Computed values

Compound	Symmetry	Theory	Remark	Result
CaLa2CoO6 (calcium lanthanum cobalt oxide)	P-1, #2	r²SCAN+U	-	C11 195 GPa; C12 109 GPa; C13 117 GPa; C22 199 GPa; C23 110 GPa; C33 193 GPa
Ni2LaSi2N	I4/mmm, #139	r2SCAN meta-GGA	metallic, and in good metals electrons carry most of the heat	K/G 2.32; longitudinal sound velocity 6.26 km/s; transverse sound velocity 3.27 km/s; average sound velocity 3.66 km/s; θ_Debye 448 K; lower limit of lattice thermal conductivity 1.2 W/mK
Fe5Mn3Ca2Sr6O24	P2, #3	r²SCAN+U	-	magnetisation μ0M 0.60 T; electron spin polarisation at εF 81 %
intermetallic Ba12Cu6Al	Im-3, #204	r2SCAN meta-GGA	metallic, and in good metals electrons carry most of the heat	K/G 1.50; longitudinal sound velocity 2.40 km/s; transverse sound velocity 1.42 km/s; average sound velocity 1.58 km/s; θ_Debye 138 K; lower limit of lattice thermal conductivity 0.25 W/mK